Computed values

* Cd3Zn2TeSe4 [Imm2], (010) surface, ending in Se over Zn, from the bulk band edges: HSE06 ionization energy 5.71 eV
* Sr3In2O6 [I4/mmm], (001) surface, ending in O over Sr, from the bulk band edges: r2SCAN ionization energy 4.61 eV
* Cs2Al2As2O7 [Imm2], (0 1 0) surface plane, top layer Cs2O, then AlO, from the bulk band edges: HSE06 ionization energy 4.47 eV
* Sc2WO6 [P42/mnm], (001) surface, ending in Sc over 2 O, from the bulk band edges: HSE06 ionization energy 5.37 eV
* Cd2TeSe [I-42d], (1 1 0) surface plane, top layer Cd, then TeSe, from the bulk band edges: r2SCAN+rVV10 ionization energy 5.71 eV
* holmium gallium oxide (Ho3GaO6) [Cmc21], (1 0 0) surface plane, top layer half a plane of O, then Ho, half a plane of O and HoGaO2, from the bulk band edges: r2SCAN (remark: 4f levels left out) ionization energy 5.99 eV
* Ti2Pd2InBi [I-42d], (001) surface, ending in half a plane of Pd over Ti2InBi, from the bulk band edges: HSE06 ionization energy 4.35 eV
* La3SbO3 [C2/m], (010) surface, ending in La3SbO3 over La3SbO3, from the bulk band edges: r2SCAN ionization energy 2.62 eV
* BaSrTeSe [R3m], (10-14) surface plane, top layer BaSe, then SrTe, from the bulk band edges: HSE06 ionization energy 4.72 eV
* cubic potassium fluorosilicate [Fm-3m], (3 3 1) surface plane, top layer 2 F, then KF, from the bulk band edges: r2SCAN ionization energy 8.94 eV
* Ni3Se4O10Cl2 [C2/m], (010) surface, ending in NiCl2 over 3 O, from the bulk band edges: HSE06 ionization energy 7.88 eV
* nickel chromium sulfide (NiCr2S4) [C2/m], (2 0 -1) surface plane, top layer S, then Cr, from the bulk band edges: r2SCAN ionization energy 5.67 eV